Computed values

crystal & symmetry & case & method & remark & result \\
\hline
Pd$_{6}$In$_{2}$SnSb & Pmm2, orthorhombic & - & OFR2 & - & calculated energy band gap 0.0 eV \\
ZrCoSi$_{3}$ & Cmmm, orthorhombic & - & SevenNet-0 (machine-learned potential) & - & bulk elastic modulus 118 GPa \\
trititanium aluminide & I4/mmm, tetragonal & (100) surface plane, 7.9 Å thick layer & PET-MAD-S 1.6 (machine-learned potential) & - & surface energy per unit area 2.0 J m⁻² \\
NiCr2Te4 & I41/amd & Ge substituting for Cr, 1 in 8 & DFT-r2SCAN & doubtful & DOS near E$_{F}$ (about ±0.4 eV) 0.534 states/eV per atom; spin polarisation in the vicinity of the Fermi level 33.67 %; total spin magnetic moment of the cell 16.34 μB; maximum spin magnetic moment on a single atom 3.228 μB \\